Calculated properties

Compound; Symmetry; Functional; Result
ZrNbSiGe; Pmm2; PET-OMat-S (machine-learned potential); bulk modulus B 131 GPa
tetragonal Li₂Be₂CS; P4mm, tetragonal; RPBE; me* 0.79 m_e